| Formula | Space group | Functional | Logarithmic derivative of the magnetic moment with respect to volume | Bulk modulus [GPa] |
|---|---|---|---|---|
| nickel gold fluoride (NiAuF) | Pmn21 | DFT (r2SCAN) | 0.13 | 64.8 |
| Y2Mg3In | Fmmm | DFT (r2SCAN) | 0.53 | 48.1 |
| CoTeSe | P213 | DFT (r2SCAN) | 1.32 | 74.5 |
| YFe2GaC | Cmcm | DFT (r2SCAN) | 1.25 | 126 |
| CrIrGa2 intermetallic | Fm-3m | DFT (r2SCAN) | 0.71 | 170 |
| Ti5Co4Zn intermetallic | P4/mmm | DFT (r2SCAN) | 1.76 | 150 |
| HfCoPdZn | F-43m | DFT (r2SCAN) | 1.09 | 157 |
| filled skutterudite EuFe4P12 | - | DFT (r2SCAN) | 0.66 | 157 |
| CaLa2Y2 | R-3m | DFT (r2SCAN) | 1.38 | 26.4 |
| Ti2FeRh2CuAl2 | P-4m2 | DFT (r2SCAN) | 4.72 | 168 |
| (O2)Zn2F5 | Cmmm | DFT (r2SCAN) | -0.47 | 86.2 |
| FeCo2Al3 intermetallic | P4/mmm | DFT (r2SCAN) | 2.54 | 158 |
| Mn3Co4Sb | I4/mmm | DFT (r2SCAN) | 0.26 | 191 |
| Mg2Fe3Sn intermetallic | R-3m | DFT (r2SCAN) | 0.58 | 89.8 |
| iron cobalt aluminum silicide (Fe4Co8AlSi3) | R-3m | DFT (r2SCAN) | 0.28 | 226 |
| Ti3Ni2Ir | Cmmm | DFT (r2SCAN) | 5.04 | 189 |
| Fe2O(PO4) | C2/c | r2SCAN+U | 0.06 | 163 |
| ScCrO3 | Pnma | r2SCAN+U | 0.22 | 212 |
| lanthanum nitride (La3N2) | P-3m1 | r2SCAN+rVV10 | -0.12 | 61.8 |
| yttrium iron boride (YFe2B6) | Immm | DFT (r2SCAN) | 3.10 | 210 |
| La2In2Ge | Cmcm | DFT (r2SCAN) | -1.33 | 61.0 |
| PdRhTeO6 | P-31c | DFT (r2SCAN) | 2.46 | 144 |
| CrRh4CuAl2 intermetallic | P4/mmm | DFT (r2SCAN) | 1.05 | 212 |
| Ti2V3W2 intermetallic | R-3m | DFT (r2SCAN) | 2.29 | 174 |